Calculated properties

Within PBEsol-1/2, CaMgS2 in Pmma is found to have an Eg^dir − Eg (PBEsol-1/2) of 0.04 eV.